First-principles data

rupture of the Si–N bond of Si(NHSiH3)2(OH)-NHSiH3 (a model cluster for silicon nitride) by a water molecule with the aid of ethane-1,2-diamine in aqueous solution, associative alternative to the lowest reaction path identified, at 1 M etchant with 3 more explicit waters; r2SCAN-D4/SMD//B3LYP-D4 (remark: this method missed its lab check; ωB97M-V's Si-N barriers are far below those from measured etch rates); overall free-energy barrier ΔG‡ (25 °C, largest climb from the reactants or any earlier minimum): 52.2 kJ mol⁻¹
wet-etch step in which aqueous F⁻ breaks the Si-Ge bond of the SiGe cluster model SiH2(GeH3)-GeH3, associative alternative to the lowest reaction path identified, at 1 M etchant with 3 more explicit waters; PBE0-D3(BJ)/SMD//B3LYP-D4 (remark: this method missed its lab check; rough, as a constrained structure stands in for a saddle; ωB97M-V's barriers for Ge and SiGe are far above those from measured etch rates); overall free-energy barrier ΔG‡ (25 °C, largest climb from the reactants or any earlier minimum): 90.9 kJ mol⁻¹
the aqueous cleavage of the Al-N bond of Al(OH)2(H2O)-NHAl(OH)2(H2O) (a cluster model of AlN) by acid hydrolysis with H3O⁺, 3 further explicit waters, etchant at 1 mol/L, hydrolysis; LC-ωPBE-D3(BJ)/SMD//B3LYP-D4 (remark: this method missed its lab check; the metal has fewer neighbors than in many solids, so may react far more easily than its film; the metal may hold too few waters; ωB97M-V's barriers on metals are below measured ones; forms with a further bridge, which can be much lower, were left out); overall free-energy barrier ΔG‡ (25 °C, largest climb from the reactants or any earlier minimum): 64.6 kJ mol⁻¹; log₁₀(k_TST/s⁻¹) per bond (25 °C, [etchant] = 1 M): 1.5
the aqueous cleavage of the Ge-O bond of Ge(OH)3-OSiH3 (a cluster model of SiGe's oxide) by acid hydrolysis with H3O⁺, 3 further explicit waters, etchant at 1 mol/L, an alternative to the lowest path found, associative path; ωB97M-V/C-PCM//B3LYP-D4 (remark: this method missed its lab check; probably too high, as the hydronium must stay beside the bond); overall free-energy barrier ΔG‡ (25 °C, largest climb from the reactants or any earlier minimum): 66.0 kJ mol⁻¹
aqueous cleavage of the Si-O bond of SiH(SiH3)2-OH (a cluster model of silicon) by HF2⁻, associative pathway, 3 additional explicit waters, etchant concentration 1 mol/L; ωB97M-V/C-PCM//B3LYP-D4 (remark: this method missed its lab check); overall free-energy barrier ΔG‡ (25 °C, largest climb from the reactants or any earlier minimum): 52.3 kJ mol⁻¹; log₁₀(k_TST/s⁻¹) per bond (25 °C, [etchant] = 1 M): 3.6
OH⁻-mediated Si–O bond breaking with N(CH3)4⁺ participation in the SiO2 model compound Si(OH)3-OSiH3 in water, associative route in 1 M pre-associated etchant with 3 extra explicit solvent waters; r2SCAN-D4/SMD//B3LYP-D4 (remark: this method missed its lab check); overall free-energy barrier ΔG‡ (25 °C, largest climb from the reactants or any earlier minimum): 53.4 kJ mol⁻¹; log10 of the Eyring rate constant per bond (s⁻¹) at 25 °C and 1 M preassociated etchant: 3.4
aqueous oxidation of the Si-H bond of Si(OSiH3)3-H (a cluster model of silicon's native oxide) by H2O2 with NH3, 3 more explicit waters, c(etchant) = 1 mol/L, etchant preassembled, oxidation in multiple steps; PBE0-D3(BJ)/SMD//B3LYP-D4 (remark: this method missed its lab check); overall free-energy barrier ΔG‡ (25 °C, largest climb from the reactants or any earlier minimum): 75.3 kJ mol⁻¹; log10 of the Eyring rate constant per bond (s⁻¹) at 25 °C and 1 M preassociated etchant: -0.4
GeH2(GeH3)-H + CH3CO3H reaction (Ge–H oxidation in water, Ge cluster model), 3 extra explicit waters, c(etchant) = 1 mol/L, oxidation in one step; PBE0-D3(BJ)/SMD//B3LYP-D4 (remark: this method missed its lab check; B3LYP-D4 and ωB97M-V disagree, so the saddle may be misplaced; ωB97M-V's barriers for Ge and SiGe are far above those from measured etch rates); overall free-energy barrier ΔG‡ (25 °C, largest climb from the reactants or any earlier minimum): 100.4 kJ mol⁻¹; log₁₀(k_TST/s⁻¹) per bond (25 °C, [etchant] = 1 M): -4.8
wet-etch step in which aqueous OH⁻ breaks the Ge-Te bond of the GeTe cluster model GeH2(OH)-TeGeH3, explicit solvation by 3 extra waters, 1 molar etchant, direct channel, not via an adduct; PBE0-D3(BJ)/SMD//B3LYP-D4 (remark: this method missed its lab check); overall free-energy barrier ΔG‡ (25 °C, largest climb from the reactants or any earlier minimum): 47.8 kJ mol⁻¹; log₁₀(k_TST/s⁻¹) per bond (25 °C, [etchant] = 1 M): 4.4
the aqueous oxidation of the Si-Si bond of SiH(SiH3)F-SiH3 (a cluster model of silicon) by H2O2, 3 further explicit waters, etchant at 1 mol/L, multistep oxidation; DLPNO-CCSD(T)/CBS//B3LYP-D4 plus ωB97M-V/SMD solvation (remark: this method missed its lab check); overall free-energy barrier ΔG‡ (25 °C, largest climb from the reactants or any earlier minimum): 80.2 kJ mol⁻¹; log₁₀(k_TST/s⁻¹) per bond (25 °C, [etchant] = 1 M): -1.3
aqueous cleavage of the Si-O bond of Si(C3H7)(OH)2-OSiH3 (a cluster model of a low-k film or a silane's monolayer) by water (helped by H3PO4), explicit solvation by 3 further H2O, 1 mol dm⁻³ etchant, direct mechanism involving no adduct, as an alternative to the lowest route found; PBE0-D3(BJ)/SMD//B3LYP-D4 (remark: this method missed its lab check); overall free-energy barrier ΔG‡ (25 °C, largest climb from the reactants or any earlier minimum): 96.0 kJ mol⁻¹
wet-etch step in which aqueous HF2⁻ breaks the Ge-Si bond of the SiGe cluster model Ge(SiH3)F2-SiH3, associative pathway, 3 additional explicit waters, etchant concentration 1 mol/L; ωB97M-V/SMD//B3LYP-D4 (remark: this method missed its lab check; B3LYP-D4 and ωB97M-V disagree, so the saddle may be misplaced; ωB97M-V's barriers for Ge and SiGe are far above those from measured etch rates); overall free-energy barrier ΔG‡ (25 °C, largest climb from the reactants or any earlier minimum): 141.3 kJ mol⁻¹; log₁₀(k_TST/s⁻¹) per bond (25 °C, [etchant] = 1 M): -12.0; log_10 of the per-bond second-order Eyring rate constant (M⁻¹ s⁻¹) at 25 °C in the dilute limit: -12.0
Ge–Si bond oxidation by peracetic acid in water (Ge(SiH3)2F–SiH3 cluster model of SiGe), 3 extra explicit H2O, [etchant] = 1 M, multistep oxidation pathway; ωB97M-V/C-PCM//B3LYP-D4 (remark: this method missed its lab check; ωB97M-V's barriers for Ge and SiGe are far above those from measured etch rates); overall free-energy barrier ΔG‡ (25 °C, largest climb from the reactants or any earlier minimum): 92.6 kJ mol⁻¹; log₁₀(k_TST/s⁻¹) per bond (25 °C, [etchant] = 1 M): -3.4
hydrolytic cleavage of the silicon–oxygen bond of the SiO2 model compound Si(OSiH3)2(OH)-OSiH3 facilitated by aqueous HF, associative pathway, 3 additional explicit waters, etchant concentration 1 mol/L; ωB97M-V/SMD//B3LYP-D4 (remark: this method missed its lab check); overall free-energy barrier ΔG‡ (25 °C, largest climb from the reactants or any earlier minimum): 87.3 kJ mol⁻¹; log₁₀(k_TST/s⁻¹) per bond (25 °C, [etchant] = 1 M): -2.5; log_10 of the per-bond second-order Eyring rate constant (M⁻¹ s⁻¹) at 25 °C in the dilute limit: -2.5
Si-N bond breaking by aqueous N(CH3)4⁺/OH⁻ etchant in the Si nitride model cluster Si(OH)3-N(SiH3)2, associative route in 1 M pre-associated etchant with 3 extra explicit solvent waters; ωB97M-V/SMD//B3LYP-D4 (remark: this method missed its lab check; ωB97M-V's Si-N barriers are far below those from measured etch rates); overall free-energy barrier ΔG‡ (25 °C, largest climb from the reactants or any earlier minimum): 61.7 kJ mol⁻¹; log10 of the Eyring rate constant per bond (s⁻¹) at 25 °C and 1 M preassociated etchant: 2.0
aqueous-phase reaction of OH⁻ with the hydrogen-terminated Si10 cage that cleaves the Si(OH)F-Si bond at an edge site representing the (100) surface, associative pathway, 3 additional explicit waters, etchant concentration 1 mol/L; PBE0-D3(BJ)/SMD//B3LYP-D4 (remark: this method missed its lab check); overall free-energy barrier ΔG‡ (25 °C, largest climb from the reactants or any earlier minimum): 67.0 kJ mol⁻¹; log₁₀(k_TST/s⁻¹) per bond (25 °C, [etchant] = 1 M): 1.1
the aqueous cleavage of the Ge-Ge bond of Ge(GeH3)2(OH)-GeH3 (a cluster model of germanium) by OH⁻, 3 further explicit waters, etchant at 1 mol/L, associative path; ωB97M-V/SMD//B3LYP-D4 (remark: this method missed its lab check; ωB97M-V's barriers for Ge and SiGe are far above those from measured etch rates); overall free-energy barrier ΔG‡ (25 °C, largest climb from the reactants or any earlier minimum): 84.7 kJ mol⁻¹; log₁₀(k_TST/s⁻¹) per bond (25 °C, [etchant] = 1 M): -2.0; log_10 of the per-bond second-order Eyring rate constant (M⁻¹ s⁻¹) at 25 °C in the dilute limit: -2.0
aqueous cleavage of the Si-O bond of Si(OH)2-O in the ring Si(OH)2O(Si(OH)2O)2 (a cluster model of strained SiO2) by HF2⁻, associative alternative to the lowest reaction path identified, at 1 M etchant with 3 more explicit waters; r2SCAN-D4/SMD//B3LYP-D4 (remark: this method missed its lab check; a structure keeps a stray imaginary mode); overall free-energy barrier ΔG‡ (25 °C, largest climb from the reactants or any earlier minimum): 48.7 kJ mol⁻¹
Ga-Sb bond breaking by HF(aq) in GaSb modeled as a GaCl2(H2O)-SbH2 cluster, 3 additional explicit water molecules, 1 M etchant, pathway in which the metal first binds the incoming group; r2SCAN-D4/SMD//B3LYP-D4 (remark: this method missed its lab check; the metal has fewer neighbors than in many solids, so may react far more easily than its film; the metal may hold too few waters; ωB97M-V's barriers on metals are below measured ones); overall free-energy barrier ΔG‡ (25 °C, largest climb from the reactants or any earlier minimum): 72.7 kJ mol⁻¹; log₁₀(k_TST/s⁻¹) per bond (25 °C, [etchant] = 1 M): 0.0
aqueous oxidation of the Si-H bond of Si(OH)-H on an edge of a ten-atom cage cut from silicon and capped with H, as on a (100) face (a cluster model of silicon) by HO2⁻, 3 extra explicit H2O, [etchant] = 1 M, multistep oxidation pathway; r2SCAN-D4/SMD//B3LYP-D4 (remark: this method missed its lab check); overall free-energy barrier ΔG‡ (25 °C, largest climb from the reactants or any earlier minimum): 39.3 kJ mol⁻¹; log₁₀(k_TST/s⁻¹) per bond (25 °C, [etchant] = 1 M): 5.9
aqueous oxidation of the Si-P bond of SiH2(OH)-PH2 (a cluster model of phosphorus-doped silicon) by peracetic acid, 1 M etchant, 3 extra explicit solvent waters, competing path to the lowest found, oxidation in multiple steps; PBE0-D3(BJ)/SMD//B3LYP-D4 (remark: this method missed its lab check); overall free-energy barrier ΔG‡ (25 °C, largest climb from the reactants or any earlier minimum): 74.6 kJ mol⁻¹
the aqueous cleavage of the Si-C bond of Si(CH2SiH3)2(OH)-CH2SiH3 (a cluster model of SiC or SiCO) by F⁻, 3 further explicit waters, etchant at 1 mol/L, associative path; r2SCAN-D4/SMD//B3LYP-D4 (remark: this method missed its lab check); overall free-energy barrier ΔG‡ (25 °C, largest climb from the reactants or any earlier minimum): 138.6 kJ mol⁻¹; log₁₀(k_TST/s⁻¹) per bond (25 °C, [etchant] = 1 M): -11.5
H3PO4-mediated aqueous Si–O bond hydrolysis in the Si(NHSiH3)(OSiH3)(OH)-OSiH3 cluster model of SiO_xN_y, associative alternative to the lowest reaction path identified, at 1 M etchant with 3 more explicit waters; PBE0-D3(BJ)/SMD//B3LYP-D4 (remark: this method missed its lab check); overall free-energy barrier ΔG‡ (25 °C, largest climb from the reactants or any earlier minimum): 84.2 kJ mol⁻¹
the aqueous cleavage of the Si-O bond of Si(OSiH3)2(OH)-OSiH3 (a cluster model of SiO2) by HF2⁻ with NH4⁺, 3 further explicit waters, etchant at 1 mol/L, its parts already together, associative path; LC-ωPBE-D3(BJ)/SMD//B3LYP-D4 (remark: this method missed its lab check); overall free-energy barrier ΔG‡ (25 °C, largest climb from the reactants or any earlier minimum): 61.0 kJ mol⁻¹; log10 of the Eyring rate constant per bond (s⁻¹) at 25 °C and 1 M preassociated etchant: 2.1